1. magnesium indium nitride MgIn2N2 (R-3m, #166): PBE atomic volume 15.0 Å3/atom